First-principles data

We ran r2SCAN+rVV10//rev-vdW-DF2 on Mo(N(CH3)2)4 adsorbed on Mo(110) precovered with 4.6 NH per nm² (in-plane cell area 1.75 nm²) (remark: the same calculation in rev-vdW-DF2 missed its lab check on clean surfaces; an adsorbed state may be short-lived) and found that its weakening of adsorption relative to the clean surface (positive if weaker) is 1.24 eV.
We ran optB88-vdW//rev-vdW-DF2 on CH-precovered Ir(111) (3.9 CH per nm²) with adsorbed HCHO (in-plane cell area 1.03 nm²) (remark: the same calculation in rev-vdW-DF2 missed its lab check on clean surfaces; an adsorbed state may be short-lived) and found that its weakening of adsorption relative to the clean surface (positive if weaker) is 0.20 eV.
When Ru(acac)(CO)2 adsorbed on Ru(0001) precovered with 15.7 Si per nm² (1.59 nm² cell, acac: acetylacetonate) is calculated with r2SCAN+rVV10//rev-vdW-DF2 (remark: the same calculation in rev-vdW-DF2 missed its lab check on clean surfaces; the search may have missed a lower arrangement of the layer; it binds differently on the clean surface), the weakening of adsorption relative to the clean surface (positive if weaker) is 0.13 eV.
When OH adsorbed on Rh(111) precovered with 1.9 acac per nm² (1.57 nm² cell, acac: acetylacetonate) is calculated with optB88-vdW//rev-vdW-DF2 (remark: the same calculation in rev-vdW-DF2 missed its lab check on clean surfaces; the clean surface's cell may differ in width), the weakening of adsorption relative to the clean surface (positive if weaker) is -0.16 eV.